Computed values

[RPBE//rev-vdW-DF2] CH₃CH₂OH* → CH₃CHOH* + H* on Ru(0001) with 1.9 nm⁻² of preadsorbed 1,3-cyclohexadiene, 1.59 nm² cell, chd: 1,3-cyclohexadiene (remark: any barrier to entering the layer is left out): transition-state energy referenced to the vapour-phase reactant = 1.19 eV
[rev-vdW-DF2] MoOF₄(ads) → MoOF₃(ads) + F(ads) on Mo(110) at a C₂H₅ precoverage of 3.6 nm⁻², 1.12 nm² cell (remark: this method missed its lab check on clean surfaces' barriers; the barrier may be too high, as the path starts above the reactants' lowest state): transition-state energy referenced to the vapour-phase reactant = -2.95 eV, change in transition-state energy from the clean surface, with both energies relative to the gas = 0.48 eV